Crystal	Space group	Functional	Remark	Result
CaIn2	P6_3/mmc	r²SCAN with spin–orbit coupling	The undoped crystal's own electrons and holes change the coefficient by 10 μV/K or more up to 10²⁰ per cm³ at 300 K, up to 10²¹ at 600 K and up to 10²¹ at 900 K, and the second set's often at heavier doping and lower temperature too. Those values, of which some even have their sign reversed, hang on the overlap, and on giving electrons and holes the same relaxation time. r2SCAN can close a real gap. HSE06 gives these bands no gap	ratio of electrical conductivity to relaxation time at 300 K without doping 82 ×10¹⁸ per Ω m s; ratio of electrical conductivity to relaxation time at 600 K without doping 85 ×10¹⁸ per Ω m s; ratio of electrical conductivity to relaxation time at 900 K without doping 89 ×10¹⁸ per Ω m s
In4Te3	Pnnm	HSE06 with spin–orbit coupling	-	ratio of electrical conductivity to relaxation time at 300 K without doping 0.00022 ×10¹⁸ per Ω m s; ratio of electrical conductivity to relaxation time at 600 K without doping 0.038 ×10¹⁸ per Ω m s; ratio of electrical conductivity to relaxation time at 900 K without doping 0.30 ×10¹⁸ per Ω m s
Ba3Ga2Sb4	C2/m	r²SCAN with spin–orbit coupling	The undoped crystal's own electrons and holes change the coefficient by 10 μV/K or more up to 10²⁰ per cm³ at 300 K, up to 10²¹ at 600 K and up to 10²¹ at 900 K, and the second set's often at heavier doping and lower temperature too. Those values, of which some even have their sign reversed, hang on the overlap, and on giving electrons and holes the same relaxation time. r2SCAN can close a real gap. HSE06 gives these bands no gap	smallest principal value of intrinsic σ/τ at 300 K 14 ×10¹⁸ per Ω m s; smallest principal value of intrinsic σ/τ at 600 K 14 ×10¹⁸ per Ω m s; smallest principal value of intrinsic σ/τ at 900 K 14 ×10¹⁸ per Ω m s
Ca2Pd2Ge	Fdd2	r²SCAN with spin–orbit coupling	The undoped crystal's own electrons and holes change the coefficient by 10 μV/K or more up to 10²⁰ per cm³ at 300 K, up to 10²¹ at 600 K and up to 10²¹ at 900 K, and the second set's often at heavier doping and lower temperature too. Those values, of which some even have their sign reversed, hang on the overlap, and on giving electrons and holes the same relaxation time. HSE06 gives these bands no gap	ratio of electrical conductivity to relaxation time at 300 K without doping 67 ×10¹⁸ per Ω m s; ratio of electrical conductivity to relaxation time at 600 K without doping 74 ×10¹⁸ per Ω m s; ratio of electrical conductivity to relaxation time at 900 K without doping 83 ×10¹⁸ per Ω m s
CsGeTaS5	P-1	r²SCAN with spin–orbit coupling	The undoped crystal's own electrons and holes change the coefficient by 10 μV/K or more up to 10¹⁸ per cm³ at 900 K, and the second set's often at heavier doping and lower temperature too. Those values hang on the gap, and on giving electrons and holes the same relaxation time. r2SCAN usually makes a gap too narrow. HSE06 gives these bands a gap of 1.70 eV	relaxation-time-normalized electrical conductivity of the undoped crystal along its most conductive axis at 600 K 0.00024 ×10¹⁸ per Ω m s; relaxation-time-normalized electrical conductivity of the undoped crystal along its most conductive axis at 900 K 0.022 ×10¹⁸ per Ω m s; σ_2/τ (undoped, 600 K) 4.8e-05 ×10¹⁸ per Ω m s; σ_2/τ (undoped, 900 K) 0.0035 ×10¹⁸ per Ω m s; smallest principal value of intrinsic σ/τ at 600 K 2.2e-05 ×10¹⁸ per Ω m s; smallest principal value of intrinsic σ/τ at 900 K 0.0015 ×10¹⁸ per Ω m s
ordered Hf0.5Ti0.5S2	C2/m	r²SCAN with spin–orbit coupling	The undoped crystal's own electrons and holes change the coefficient by 10 μV/K or more up to 10¹⁸ per cm³ at 600 K and up to 10¹⁹ at 900 K, and the second set's often at heavier doping and lower temperature too. Those values hang on the gap, and on giving electrons and holes the same relaxation time. r2SCAN usually makes a gap too narrow. HSE06 gives these bands a gap of 1.09 eV	smallest principal value of intrinsic σ/τ at 300 K 6.1e-05 ×10¹⁸ per Ω m s; smallest principal value of intrinsic σ/τ at 600 K 0.050 ×10¹⁸ per Ω m s; smallest principal value of intrinsic σ/τ at 900 K 0.62 ×10¹⁸ per Ω m s
Ba3Ga2O6	I4/mmm	r²SCAN with spin–orbit coupling	-	a-axis electrical conductivity per relaxation time σ/τ of the undoped material at 900 K 0.0023 ×10¹⁸ per Ω m s; σ_cc/τ at zero doping and T = 900 K 0.00027 ×10¹⁸ per Ω m s
RhSi3P3	P2_1	HSE06 with spin–orbit coupling	-	relaxation-time-normalized electrical conductivity of the undoped crystal along its most conductive axis at 900 K 0.00048 ×10¹⁸ per Ω m s; σ_2/τ (undoped, 900 K) 0.00021 ×10¹⁸ per Ω m s; smallest principal value of intrinsic σ/τ at 900 K 7.8e-05 ×10¹⁸ per Ω m s
Sr2Zn3O5	Immm	r²SCAN with spin–orbit coupling	The undoped crystal's own electrons and holes change the coefficient by 10 μV/K or more up to 10¹⁸ per cm³ at 900 K, and the second set's often at heavier doping and lower temperature too. Those values hang on the gap, and on giving electrons and holes the same relaxation time. r2SCAN usually makes a gap too narrow. HSE06 gives these bands a gap of 2.01 eV	ratio of electrical conductivity to relaxation time at 600 K without doping 0.00055 ×10¹⁸ per Ω m s; ratio of electrical conductivity to relaxation time at 900 K without doping 0.022 ×10¹⁸ per Ω m s
cadmoselite (CdSe)	-	HSE06 with spin–orbit coupling	-	a-axis electrical conductivity per relaxation time σ/τ of the undoped material at 900 K 0.00058 ×10¹⁸ per Ω m s; σ_cc/τ at zero doping and T = 900 K 0.00062 ×10¹⁸ per Ω m s
ThSe2	Pnma	HSE06 with spin–orbit coupling	-	ratio of electrical conductivity to relaxation time at 600 K without doping 0.00015 ×10¹⁸ per Ω m s; ratio of electrical conductivity to relaxation time at 900 K without doping 0.0086 ×10¹⁸ per Ω m s
CaSn5Se6	C2/m	r²SCAN with spin–orbit coupling	The undoped crystal's own electrons and holes change the coefficient by 10 μV/K or more up to 10¹⁹ per cm³ at 600 K and up to 10¹⁹ at 900 K, and the second set's often at heavier doping and lower temperature too. Those values hang on the gap, and on giving electrons and holes the same relaxation time. r2SCAN usually makes a gap too narrow. HSE06 gives these bands a gap of 0.35 eV	smallest principal value of intrinsic σ/τ at 300 K 0.0064 ×10¹⁸ per Ω m s; smallest principal value of intrinsic σ/τ at 600 K 0.24 ×10¹⁸ per Ω m s; smallest principal value of intrinsic σ/τ at 900 K 1.2 ×10¹⁸ per Ω m s
ordered In2Se0.5S2.5	Pmmn	HSE06 with spin–orbit coupling	-	ratio of electrical conductivity to relaxation time at 900 K without doping 0.0029 ×10¹⁸ per Ω m s
CuInTiS4	Imma	HSE06 with spin–orbit coupling	-	a-axis electrical conductivity per relaxation time σ/τ of the undoped material at 300 K 4e-05 ×10¹⁸ per Ω m s; a-axis electrical conductivity per relaxation time σ/τ of the undoped material at 600 K 0.029 ×10¹⁸ per Ω m s; a-axis electrical conductivity per relaxation time σ/τ of the undoped material at 900 K 0.36 ×10¹⁸ per Ω m s; intrinsic b-axis conductivity normalised by the relaxation time τ at 300 K 1.3e-05 ×10¹⁸ per Ω m s; intrinsic b-axis conductivity normalised by the relaxation time τ at 600 K 0.012 ×10¹⁸ per Ω m s; intrinsic b-axis conductivity normalised by the relaxation time τ at 900 K 0.18 ×10¹⁸ per Ω m s
Y3In3HfSe8	R-3m	HSE06 with spin–orbit coupling	-	ratio of electrical conductivity to relaxation time at 300 K without doping 1.4e-05 ×10¹⁸ per Ω m s; ratio of electrical conductivity to relaxation time at 600 K without doping 0.013 ×10¹⁸ per Ω m s; ratio of electrical conductivity to relaxation time at 900 K without doping 0.15 ×10¹⁸ per Ω m s
Sc2Rh5GaB2	P4/mbm	r²SCAN with spin–orbit coupling	The undoped crystal's own electrons and holes change the coefficient by 10 μV/K or more up to 10²¹ per cm³ at 300 K, up to 10²¹ at 600 K and up to 10²¹ at 900 K, and the second set's often at heavier doping and lower temperature too. Those values hang on the overlap, and on giving electrons and holes the same relaxation time. r2SCAN can close a real gap. HSE06 gives these bands no gap	a-axis electrical conductivity per relaxation time σ/τ of the undoped material at 300 K 84 ×10¹⁸ per Ω m s; a-axis electrical conductivity per relaxation time σ/τ of the undoped material at 600 K 78 ×10¹⁸ per Ω m s; a-axis electrical conductivity per relaxation time σ/τ of the undoped material at 900 K 74 ×10¹⁸ per Ω m s; σ_cc/τ at zero doping and T = 300 K 230 ×10¹⁸ per Ω m s; σ_cc/τ at zero doping and T = 600 K 220 ×10¹⁸ per Ω m s; σ_cc/τ at zero doping and T = 900 K 220 ×10¹⁸ per Ω m s
ordered Cd0.5Zn0.5Te	P-4m2	HSE06 with spin–orbit coupling	-	a-axis electrical conductivity per relaxation time σ/τ of the undoped material at 900 K 0.00028 ×10¹⁸ per Ω m s; σ_cc/τ at zero doping and T = 900 K 0.00026 ×10¹⁸ per Ω m s
Bi3InSn2Se8	C2/m	r²SCAN with spin–orbit coupling	The undoped crystal's own electrons and holes change the coefficient by 10 μV/K or more up to 10²⁰ per cm³ at 300 K, up to 10²⁰ at 600 K and up to 10²¹ at 900 K, and the second set's often at heavier doping and lower temperature too. Those values, of which some even have their sign reversed, hang on the gap, and on giving electrons and holes the same relaxation time. r2SCAN usually makes a gap too narrow. HSE06 gives these bands a gap of 0.08 eV	relaxation-time-normalized electrical conductivity of the undoped crystal along its most conductive axis at 300 K 2.4 ×10¹⁸ per Ω m s; relaxation-time-normalized electrical conductivity of the undoped crystal along its most conductive axis at 600 K 7.3 ×10¹⁸ per Ω m s; relaxation-time-normalized electrical conductivity of the undoped crystal along its most conductive axis at 900 K 13 ×10¹⁸ per Ω m s; σ_2/τ (undoped, 300 K) 1.4 ×10¹⁸ per Ω m s; σ_2/τ (undoped, 600 K) 4.0 ×10¹⁸ per Ω m s; σ_2/τ (undoped, 900 K) 6.4 ×10¹⁸ per Ω m s
OsAl2	I4/mmm	r²SCAN with spin–orbit coupling	The undoped crystal's own electrons and holes change the coefficient by 10 μV/K or more up to 10¹⁸ per cm³ at 600 K and up to 10¹⁹ at 900 K, and the second set's often at heavier doping and lower temperature too. Those values hang on the gap, and on giving electrons and holes the same relaxation time. HSE06 gives these bands a gap of 1.05 eV	ratio of electrical conductivity to relaxation time at 300 K without doping 0.00019 ×10¹⁸ per Ω m s; ratio of electrical conductivity to relaxation time at 600 K without doping 0.084 ×10¹⁸ per Ω m s; ratio of electrical conductivity to relaxation time at 900 K without doping 0.86 ×10¹⁸ per Ω m s
Th3P4	I-43d	r²SCAN with spin–orbit coupling	The undoped crystal's own electrons and holes change the coefficient by 10 μV/K or more up to 10¹⁹ per cm³ at 600 K and up to 10²⁰ at 900 K, and the second set's often at heavier doping and lower temperature too. Those values, of which some even have their sign reversed, hang on the gap, and on giving electrons and holes the same relaxation time. r2SCAN usually makes a gap too narrow. HSE06 gives these bands a gap of 0.55 eV	ratio of electrical conductivity to relaxation time at 300 K without doping 0.00091 ×10¹⁸ per Ω m s; ratio of electrical conductivity to relaxation time at 600 K without doping 0.16 ×10¹⁸ per Ω m s; ratio of electrical conductivity to relaxation time at 900 K without doping 1.1 ×10¹⁸ per Ω m s
RbCuO	I4/mmm	r²SCAN with spin–orbit coupling	The undoped crystal's own electrons and holes change the coefficient by 10 μV/K or more up to 10¹⁸ per cm³ at 900 K, and the second set's often at heavier doping and lower temperature too. Those values hang on the gap, and on giving electrons and holes the same relaxation time. r2SCAN usually makes a gap too narrow; The holes are so heavy that they may hop rather than move in bands, which the calculation assumes	a-axis electrical conductivity per relaxation time σ/τ of the undoped material at 900 K 0.0022 ×10¹⁸ per Ω m s; σ_cc/τ at zero doping and T = 900 K 0.00045 ×10¹⁸ per Ω m s
Ti2TeSe6	C2/m	r²SCAN with spin–orbit coupling	The undoped crystal's own electrons and holes change the coefficient by 10 μV/K or more up to 10¹⁹ per cm³ at 300 K, up to 10²⁰ at 600 K and up to 10²⁰ at 900 K, and the second set's often at heavier doping and lower temperature too. Those values hang on the gap, and on giving electrons and holes the same relaxation time. r2SCAN usually makes a gap too narrow. HSE06 gives these bands a gap of 0.38 eV	ratio of electrical conductivity to relaxation time at 300 K without doping 0.76 ×10¹⁸ per Ω m s; ratio of electrical conductivity to relaxation time at 600 K without doping 3.1 ×10¹⁸ per Ω m s; ratio of electrical conductivity to relaxation time at 900 K without doping 6.5 ×10¹⁸ per Ω m s
half-Heusler LuNiSb	F-43m	r²SCAN with spin–orbit coupling	The undoped crystal's own electrons and holes change the coefficient by 10 μV/K or more up to 10¹⁸ per cm³ at 300 K, up to 10¹⁹ at 600 K and up to 10²⁰ at 900 K, and the second set's often at heavier doping and lower temperature too. Those values hang on the gap, and on giving electrons and holes the same relaxation time. HSE06 gives these bands a gap of 0.31 eV	ratio of electrical conductivity to relaxation time at 300 K without doping 0.018 ×10¹⁸ per Ω m s; ratio of electrical conductivity to relaxation time at 600 K without doping 0.83 ×10¹⁸ per Ω m s; ratio of electrical conductivity to relaxation time at 900 K without doping 3.7 ×10¹⁸ per Ω m s
Hg3O2Cl2	P2_1/c	HSE06 with spin–orbit coupling	-	ratio of electrical conductivity to relaxation time at 900 K without doping 0.0039 ×10¹⁸ per Ω m s
SrCaZnN2	I4mm	HSE06 with spin–orbit coupling	-	ratio of electrical conductivity to relaxation time at 900 K without doping 0.00029 ×10¹⁸ per Ω m s
beta-LiAsSe2	-	r²SCAN with spin–orbit coupling	The undoped crystal's own electrons and holes change the coefficient by 10 μV/K or more up to 10¹⁹ per cm³ at 900 K, and the second set's often at heavier doping and lower temperature too. Those values, of which some even have their sign reversed, hang on the gap, and on giving electrons and holes the same relaxation time. r2SCAN usually makes a gap too narrow. HSE06 gives these bands a gap of 1.21 eV	ratio of electrical conductivity to relaxation time at 600 K without doping 0.0025 ×10¹⁸ per Ω m s; ratio of electrical conductivity to relaxation time at 900 K without doping 0.083 ×10¹⁸ per Ω m s
BaAuSe3	P2_1/m	HSE06 with spin–orbit coupling	-	relaxation-time-normalized electrical conductivity of the undoped crystal along its most conductive axis at 300 K 680 ×10¹⁸ per Ω m s; relaxation-time-normalized electrical conductivity of the undoped crystal along its most conductive axis at 600 K 680 ×10¹⁸ per Ω m s; relaxation-time-normalized electrical conductivity of the undoped crystal along its most conductive axis at 900 K 680 ×10¹⁸ per Ω m s; σ_2/τ (undoped, 300 K) 1.3 ×10¹⁸ per Ω m s; σ_2/τ (undoped, 600 K) 1.3 ×10¹⁸ per Ω m s; σ_2/τ (undoped, 900 K) 1.4 ×10¹⁸ per Ω m s
HfZrTiNi3PdAs4	Pm	r²SCAN with spin–orbit coupling	The undoped crystal's own electrons and holes change the coefficient by 10 μV/K or more up to 10²⁰ per cm³ at 300 K, up to 10²¹ at 600 K and up to 10²¹ at 900 K, and the second set's often at heavier doping and lower temperature too. Those values, of which some even have their sign reversed, hang on the overlap, and on giving electrons and holes the same relaxation time. r2SCAN can close a real gap. HSE06 gives these bands no gap	smallest principal value of intrinsic σ/τ at 300 K 6.9 ×10¹⁸ per Ω m s; smallest principal value of intrinsic σ/τ at 600 K 10 ×10¹⁸ per Ω m s; smallest principal value of intrinsic σ/τ at 900 K 13 ×10¹⁸ per Ω m s
SrSnSeS	Pmm2	r²SCAN with spin–orbit coupling	The undoped crystal's own electrons and holes change the coefficient by 10 μV/K or more up to 10¹⁸ per cm³ at 600 K and up to 10¹⁹ at 900 K, and the second set's often at heavier doping and lower temperature too. Those values hang on the gap, and on giving electrons and holes the same relaxation time. r2SCAN usually makes a gap too narrow. HSE06 gives these bands a gap of 0.47 eV	a-axis electrical conductivity per relaxation time σ/τ of the undoped material at 300 K 0.0014 ×10¹⁸ per Ω m s; a-axis electrical conductivity per relaxation time σ/τ of the undoped material at 600 K 0.086 ×10¹⁸ per Ω m s; a-axis electrical conductivity per relaxation time σ/τ of the undoped material at 900 K 0.48 ×10¹⁸ per Ω m s; intrinsic b-axis conductivity normalised by the relaxation time τ at 300 K 0.0023 ×10¹⁸ per Ω m s; intrinsic b-axis conductivity normalised by the relaxation time τ at 600 K 0.16 ×10¹⁸ per Ω m s; intrinsic b-axis conductivity normalised by the relaxation time τ at 900 K 0.85 ×10¹⁸ per Ω m s
ordered AlAs0.5P0.5	I-42d	r²SCAN with spin–orbit coupling	-	ratio of electrical conductivity to relaxation time at 900 K without doping 0.00017 ×10¹⁸ per Ω m s
Nb2Rh2InSb	I-42d	HSE06 with spin–orbit coupling	-	ratio of electrical conductivity to relaxation time at 600 K without doping 0.0016 ×10¹⁸ per Ω m s; ratio of electrical conductivity to relaxation time at 900 K without doping 0.045 ×10¹⁸ per Ω m s
HfNiSi	Pnma	HSE06 with spin–orbit coupling	-	a-axis electrical conductivity per relaxation time σ/τ of the undoped material at 300 K 20 ×10¹⁸ per Ω m s; a-axis electrical conductivity per relaxation time σ/τ of the undoped material at 600 K 22 ×10¹⁸ per Ω m s; a-axis electrical conductivity per relaxation time σ/τ of the undoped material at 900 K 26 ×10¹⁸ per Ω m s; intrinsic b-axis conductivity normalised by the relaxation time τ at 300 K 34 ×10¹⁸ per Ω m s; intrinsic b-axis conductivity normalised by the relaxation time τ at 600 K 38 ×10¹⁸ per Ω m s; intrinsic b-axis conductivity normalised by the relaxation time τ at 900 K 46 ×10¹⁸ per Ω m s